First-principles data

TaRh₂ [Immm], keeping the TaPt₂ lattice; GGA-PBEsol; computed energy band gap 0.0 eV
Ge4Si3C [R3m]; GGA-PBEsol; computed energy band gap 0.0 eV
AuPt₅ [C2/m], at a pressure of 16 GPa; HSE; computed energy band gap 0.0 eV
Cs₄Pb₄I₃Cl₉ [Pm], (100) in-plane biaxial strain of +3%; M05-2X; computed energy band gap 5.8 eV
C₅H₄N₂O₃Se₂ [P1̄], at a pressure of 1.5 GPa; r2SCAN+D3(BJ); computed energy band gap 2.1 eV
SrMoWS6 [C2/c]; B3LYP; computed energy band gap 1.6 eV
Gd₂Ni₈AlGe [Immm]; HSE; computed energy band gap 0.0 eV
WMoTe₄ [Cmm2]; LDA; computed energy band gap 0.9 eV
BaMgPH [P4/nmm]; HSE; computed energy band gap 2.2 eV
LaFeSnN [P4/nmm], ↑↓↑↓ spin stacking of (110) planes; GGA-PBEsol; computed energy band gap 0.0 eV
BaAgNiAl₅ [C2/m], +1.5% strain along the [010] axis, no transverse cell relaxation; r²SCAN; computed energy band gap 0.0 eV
barium nickelate [P6₃mc], (101̄0) in-plane biaxial strain of +1%; DD-PBE0; computed energy band gap 2.9 eV